Calculated properties

PtCuGa₂ intermetallic in P1̄ / r²SCAN / electric field gradient (EFG) V_zz at platinum nuclei -15.5 ×10²¹ V/m² / electric field gradient asymmetry η at the platinum nucleus 0.67
potassium sodium mercury fluoride (K₂NaHgF₆) in P2₁/c / r²SCAN / electric field gradient (EFG) V_zz at mercury nuclei -22.3 ×10²¹ V/m² / electric field gradient asymmetry η at the mercury nucleus 0.30 / absolute value of eQV_zz/h at the mercury nucleus 209 MHz / max. NQR freq. (Hg) 106 MHz
potassium ruthenium bromide (KRuBr₅) in P1̄ / r²SCAN+rVV10 / m_e* (DOS) 13 m₀ / effective conduction band density of states (300 K) 1.2e+21 cm⁻³ / energy of the next same-spin conduction band above the lowest conduction band 0.06 eV / effective mass (holes) 16 m₀ / hole DOS effective mass 8.4 m₀ / effective density of states in the valence band at 300 K 6.1e+20 cm⁻³
PaSe₄Br₆ in P1̄ / r²SCAN+rVV10 / mean atomic volume 33.5 A^3/atom